Calculated properties

[r2SCAN] TiAgAl6 (space group P-6m2): nearest-neighbour Al–Al distance = 2.71 Å, shortest Ag–Al bond length = 2.77 Å, shortest Ti–Al bond length = 2.77 Å
[r2SCAN] perovskite-type TmRh3B: elastic stiffness C11 = 384 GPa, elastic stiffness C12 = 110 GPa, elastic stiffness C44 = 78.1 GPa